Formula; Space group; Theory; Result
orthorhombic CaSF; No. 64; r2SCAN meta-GGA; "energy above the ground-state hull 52 meV per atom; cohesive energy (E_coh) 4.86 eV per atom; ρ_calc 2.93 g cm⁻³"
monoclinic Tl2Tm2PaSe6; No. 12; r2SCAN+rVV10; mean atomic volume 31 Å³/atom